Task: estimate the r2SCAN with HSE06 band edges result for Bi on the N site (Bi_N) in antiperovskite Ca3BiN (#221).
Answer: unpaired electrons (charge +1) 1 and unpaired electrons (charge 0) 0.00

Task: estimate the r2SCAN+rVV10 with HSE06 band edges result for a Se vacancy (V_Se) in Ba2InSbSe5 (#36) (Wyckoff position 4a at (0, 0.28, 0.03), chemical potentials most favourable to the defect) (remark: further charges may be stable; By its imaginary polar vibration the perfect crystal would distort at 0 K, and these numbers are for the undistorted form).
Answer: formation energy with Fermi level at valence band top (charge +2) -0.33 eV and formation energy with Fermi level at valence band top (charge 0) 1.58 eV